Calculated properties

Compound & System & Functional & Remark & a$_{iso}$(²⁷Al) [MHz] & b(²⁷Al) = (A$_∥$ − A$_{iso}$)/2 [MHz] \\
\hline
w-aluminum nitride & boron–nitrogen defect pair (B$_{Al}$–N$_{i}$), charge +1, spin 1, about Cs symmetry, nucleus: Al with 4 N at 1.87 to 1.90 Å, 4.2 Å from the atom with the most spin, mean of 2 alike & HSE & the ground state is unsure; the isotropic part lacks core polarization & 6.79 & 0.87 \\
corundum (alumina) & substitutional technetium on the aluminum site (TcAl), charge 0, spin 1, about C1 symmetry, nucleus: Al with 6 O at 1.85 to 1.96 Å, 2.84 Å from the atom with the most spin & HSE & the isotropic part lacks core polarization & 5.42 & 0.79 \\